First-principles data

At the r2SCAN meta-GGA level, Al substituting for Ga (site 1 of 2) in Ti8Ga4CN3 (P-3m1) (8.33% Al) shows a density of states N(E) averaged over approximately EF ± 0.4 eV of 0.407 states/eV per atom. At the DFT (PBEsol) level, Au4Sc (No. 12) (remark: doubtful: the average over energy may be far from the value at the Fermi level itself, and can even change the other way) shows a density of states N(E) averaged over approximately EF ± 0.4 eV of 0.269 states/eV per atom.